Hg3SSe2 (P3m1, No. 156), under 4 GPa pressure | DFT-LDA | volume: 25 Å3/atom